| crystal | space group | system | theory | remark | result |
|---|---|---|---|---|---|
| H-terminated Si(110) (one H per top-layer Si atom) | - | C atom (in C5H3F6O2; bonded to 2 C and O) of reacted hexafluoroacetylacetone (enol) (turned into C5H3F6O2 (with H from the slab, on Si)), coverage 0.80 per nm² | HSE06 ΔSCF on r²SCAN+rVV10 geometries | not checked against measurements; other products may be lower; less sure, as electrons probably drifted into a level that the hole pulls down | core-level C 1s binding-energy shift (relative to C bonded to O and 2 C in gaseous Hhfac, 1.31, 1.36 and 1.52 Å from its heavy neighbours) -2.57 eV |
| (CH3)3CNH2* dissociation to (CH3)3CNH* + H* on C6H6/Mo(110) with 1.7 C6H6 species/nm² | - | 1.75 nm² cell | r²SCAN+rVV10//rev-vdW-DF2 | the same calculation in rev-vdW-DF2 missed its lab check on clean surfaces' barriers | activation barrier from the adsorbed reactant 0.70 eV |
| SiC | P63mc | helium interstitial at the 90-degree Si-core basal-plane Shockley partial, 4H polytype, Burgers vector 1/3⟨1-100⟩, line along ⟨11-20⟩, glide plane (0001), core structure: glide set, with the single-period reconstruction, one defect per 12.3 Å of line | HSE06 on r²SCAN geometries | the same calculation in r2SCAN missed its lab check in Si; the clean core has a lower form, which was corrected for | binding energy to the dislocation (positive if they attract, Fermi level 0.76 eV above the valence band) 0.59 eV; binding energy to the dislocation (positive if they attract, Fermi level 2.61 eV above the valence band) 0.59 eV |
| ordered Mg0.25Zn0.75Se | P-43m | phosphorus-on-zinc substitution, an ordered alloy | DFT-HSE06 | - | emission width at 300 K (hole capture at charge 0) 0.54 eV |
| α-Al2O3 | R-3c | complex of a zinc-on-aluminum substitution and a zirconium-on-aluminum substitution, charge -1, spin 1/2, about C1 symmetry, nucleus: O with 3 Al at 1.82 to 1.94 Å and 1 Zr at 2.09 Å, 2.09 Å from the atom with the most spin | DD-PBE0 on HSE06 geometries | - | isotropic ¹⁷O hyperfine coupling a 1.21 MHz; axial ¹⁷O hyperfine coupling b (A∥ = a + 2b) -5.06 MHz; quadrupole coupling eQVzz/h of ¹⁷O -2.71 MHz; net spin on the atom (in its Voronoi cell) 0.061 electrons |
| a Si dangling bond (backed by three C) near the interface of SiO2 on 4H-SiC(11-20) | - | 0.8 Å into the 4H-SiC from interface 2, total charge -1, reaction: Si-H → H in one of that atom's back bonds | HISS + transition-state theory with a kT/h prefactor | one path at one site in one model; the same calculation in HSE06 missed its lab check | log10 of the zero-point-corrected reverse rate per second (at 125 °C) 10.5; log10 of the zero-point-corrected reverse rate per second (at 400 °C) 11.7 |
| bare monoclinic ZrO2(001) | - | ordered monolayer of the thiol C8H18S (R-SH → RS* + H*, R = octyl, H* on a surface anion) | r²SCAN+rVV10 on rev-vdW-DF2 geometries | this kind of calculation missed its lab check; at one density or more, includes a rearrangement of the surface | packing density with the lowest energy per molecule (out of 2.48 and 3.73) 3.73 molecules/nm² |
| atomic Cu adsorbed on Al-terminated θ-CuAl2(001) precovered with 6.2 C2H5 per nm² | - | 1.46 nm² cell | RPBE//rev-vdW-DF2 | the same calculation in rev-vdW-DF2 missed its lab check on clean surfaces; the surface itself rearranges; the layer rearranges into a lower form than its reference; an adsorbed atom has sunk below the surface | formation energy (against Cu(s)) -0.06 eV; change in adsorption energy from the clean surface (positive if weaker) -0.39 eV |
| wurtzite AlN | P63mc | complex of a germanium-on-aluminum substitution and an yttrium-on-aluminum substitution, charge 0, spin 1/2, about C1 symmetry, nucleus: N with 2 Al at 1.83 to 1.84 Å, 1 Ge at 1.91 Å and 1 Y at 2.19 Å, 1.91 Å from the atom with the most spin | r²SCAN on HSE06 geometries | this charge is never the stable one; the sign means little, as η is near 1 | quadrupole coupling eQVzz/h of ¹⁴N -2.05 MHz |
| pristine RuAl(110) | - | ordered monolayer of the phosphonic acid C4H11O3P (R-PO(OH)2 → RPO3H* + ½ H2, R = butyl), 3.99 molecules per nm², 1 per cell | rev-vdW-DF2 | not checked against measurements; r2SCAN+rVV10's magnetism here may be an artefact | reaction energy per molecule (from the uncoated surface and the gas, negative if favourable) -2.22 eV; reaction energy per area (from the uncoated surface and the gas, negative if favourable) -8.8 eV/nm²; work function of the uncoated surface 4.95 eV |
| a 2-atom Pd cluster on a free monolayer of MoS2, with one top S in 16 missing | - | lowest form found, unreacted with the surface | DFT-PBEsol | the same calculation in r2SCAN+rVV10 missed its lab check; each separated part has a vacancy of its own; the flat form isn't level | binding energy per atom against isolated adatoms (positive if bound) -0.87 eV; energy to detach one atom as an isolated adatom -1.74 eV |
| SiO2 on the (110) surface of Si0.75Ge0.25 constrained in plane to the silicon lattice | - | Si dangling bond (backed by three Si, a centre of the Pb family) (charge 0; spin moment 1 μB; 0.8 Å into the Si0.75Ge0.25 from the interface; nearest its centre are Si at 0.0 Å, Si at 2.3 Å and Si at 2.3 Å) in a stack | PBEsol on HSE06 geometries | atoms' shifts narrowly missed their lab check; one small model of the interface | initial-state Si 2p binding-energy shift caused by the defect (one atom 0.0 Å from the defect's centre) 0.23 eV; initial-state Si 2p binding-energy shift caused by the defect (mean over 3 atoms 2.3 Å from the defect's centre) 0.03 eV; initial-state O 1s binding-energy shift caused by the defect (mean over 2 atoms 3.3 Å from the defect's centre) -0.01 eV; initial-state O 1s binding-energy shift caused by the defect (one atom 3.4 Å from the defect's centre) 0.00 eV; initial-state O 1s binding-energy shift caused by the defect (one atom 3.5 Å from the defect's centre) 0.01 eV; initial-state O 1s binding-energy shift caused by the defect (one atom 3.6 Å from the defect's centre) 0.01 eV |